Calculated properties

| formula | system | functional | remark | Al 2p3/2 core-level binding energy relative to EF (calibrated against one experimental peak) [eV] |
|---|---|---|---|---|
| bare RuAl(110) | surface Al atom (bonded to 6 Ru and 2 Al, and to F of the adsorbate; level with the adsorbate-free surface's top heavy atom; one of 2 alike) beside reacted F2 (split into 2 × F (on Al and Ru)), coverage 1.00 per nm² | PBEsol ΔSCF on r2SCAN+rVV10 geometries | its lab check passed, but had no case like this; its calibration, in a metal, may not carry over; other products may be lower | 72.33 |